Mn4ZrHf in P6_3mc, #186, non-spin-polarized by GGA-PBEsol => calculated energy gap 0.00 eV
klockmannite CuSe, P63/mmc symmetry prior to optimization by PBE+D4 => calculated energy gap 0.00 eV
Ga2In5Sb7 in R3m, #160 by GGA-PBEsol => calculated energy gap 0.00 eV
GaIn3N3As in Pm, #6 by r2SCAN+D3(BJ) => calculated energy gap 0.00 eV
cubic GaP by GW (G0W0@PBE) => calculated energy gap 2.23 eV; vs experiment: band gap 2.26 eV (cubic, 300 K)
GaBP2 in R3m, #160, +1% strain along the [0001] axis, no transverse cell relaxation by HSE06@PBE => calculated energy gap 1.05 eV
willemite-II Si3N4 in I-43d, +0.8% uniaxial strain along [001] by HSE06@PBE => calculated energy gap 5.50 eV; vs experiment: unstrained Si3N4 (amorphous): band gap 5.0 eV (298 K)
ZnCa3O4 in Pm-3m, #221 by LDA (VWN) => calculated energy gap 1.03 eV